DFT results

At the LDA level, hexagonal ScVO3 (P6_3/mmc) shows a density of states within about 0.2 eV of the Fermi level of 0.930 states/eV per atom, a spin polarisation near the Fermi level of 100 % and a largest spin moment on one atom of 1.656 μB.